With ωB97X-D3(BJ), we obtain for gaseous InCl2(NEtMe)⁻ (doublet, anion of: dichloro(ethylmethylamido)indium) a In-Cl distance (center to ligand) of 2.456 Å, a In-N distance of 2.116 Å, a Cl-In-Cl angle of 105 degrees, a smallest Cl-In-N angle of 103 degrees and a largest Cl-In-N angle of 109 degrees.
With ωB97X-D3(BJ), we obtain for the precursor complex in the gas-phase ligand metathesis of InCl3 with Al(C2H5)3 giving In(C2H5)Cl2 and Al(C2H5)2Cl (singlet state) a In-Cl distance (bond that the reaction breaks) of 2.35 Å, a In-Cl Mayer bond order (bond that the reaction breaks) of 0.78, a Al-C distance (bond that the reaction breaks) of 1.99 Å, a Al-C Mayer bond order (bond that the reaction breaks) of 0.95, a In-C distance (bond that the reaction forms) of 3.60 Å and a In-C Mayer bond order (bond that the reaction forms) of 0.00.
With ωB97X-D3(BJ), we obtain for gaseous InCl2(dmp)⁺ (doublet, cation of: dichloro(3-dimethylaminopropyl)indium) a In-Cl distance (center to ligand) of 2.270 Å, a In-C distance (center to ligand) of 2.474 Å, a In-N distance of 2.214 Å, a smallest C-In-Cl angle of 103 degrees, a largest C-In-Cl angle of 104 degrees and a C-In-N angle of 82 degrees.
Calculations on In(CH3)3 + HCl → In(CH3)2Cl + CH4 (gas-phase protonolysis) with ωB97X-D3(BJ) yield a In-Cl distance (new bond in the first product) of 2.36 Å, a In-Cl Mayer bond order (new bond in the first product) of 0.92, a Hirshfeld charge on the In in the first product of 0.62 e, a H-C distance (new bond in the second product) of 1.10 Å and a H-C Mayer bond order (new bond in the second product) of 1.00.
With ωB97X-D3(BJ), we obtain for gaseous InCl(NEtMe)⁺ (singlet, rearranged, cation of: chloro(ethylmethylamido)indium) (remark: the ion is at best metastable) a In-Cl distance of 3.001 Å and a In-N distance of 2.543 Å.
Calculations on the vapor-phase conversion of InCl3 and SiH3 into InCl2 and SiH3Cl by an abstraction mechanism with ωB97X-D3(BJ) yield a In-Cl distance (reacting bond in the first reactant) of 2.28 Å, a In-Cl Mayer bond order (reacting bond in the first reactant) of 1.06 and a Hirshfeld charge on the In in the first reactant of 0.67 e.